Relaxed structures from a DFT study of the gas-phase oxidative addition Rh(CH2CHCH2)(CO) + CH3OH → RhH(CH2CHCH2)(CH3O)(CO)

They can include metastable forms and fragments. Learned potentials proposed many of the starting structures.

A free molecule (5 C, 9 H, 2 O and 1 Rh atoms, singlet), relaxed in ωB97X-D3(BJ):
17
pbc="F F F"
Rh 0.222 0.555 -0.312
C -1.763 1.445 -0.372
H -2.14 1.975 -1.251
H -1.773 2.022 0.561
C -1.863 0.037 -0.326
H -2.201 -0.497 -1.22
C -1.197 -0.688 0.694
H -1.144 -1.777 0.628
H -1.163 -0.281 1.714
C 1.959 -1.473 0.947
H 2.99 -1.681 1.291
H 1.688 -2.269 0.224
H 1.291 -1.586 1.827
O 1.914 -0.195 0.379
C 1.217 1.898 -1.273
O 1.777 2.673 -1.883
H 0.187 -0.158 -1.629

The reactants' complex (5 C, 9 H, 2 O and 1 Rh atoms, singlet), relaxed in ωB97X-D3(BJ):
17
pbc="F F F"
Rh 0.127 -0.208 0.349
C -0.177 -2.05 1.285
H 0.828 -2.466 1.438
H -0.839 -2.137 2.152
C -0.76 -2.089 -0.015
H -1.85 -2.086 -0.127
C 0.066 -1.807 -1.125
H 1.108 -2.152 -1.125
H -0.393 -1.698 -2.114
C -0.061 0.758 1.933
O -0.235 1.271 2.947
C 0.321 2.762 -0.737
H 0.745 3.025 0.24
H 0.717 3.45 -1.502
H -0.776 2.84 -0.685
O 0.733 1.418 -1.014
H 0.447 1.171 -1.901
